Calculated properties

At the PBEsol level, the V_{Ga}⁰ defect (12-fold site) in UCoGa5 (P4/mmm) (calculated in a cell of 28 atoms) shows an average displacement of first-nearest-neighbor atoms away from the defect site of -0.039 angstrom and a greatest distance moved by any host atom of 0.067 angstrom.

At the r2SCAN level, a neutral Zn vacancy (next to 4 Se) in Cd2Zn2SSe3 (P3m1) (32-atom cell) shows an average displacement of first-nearest-neighbor atoms away from the defect site of -0.022 angstrom and a greatest distance moved by any host atom of 0.146 angstrom.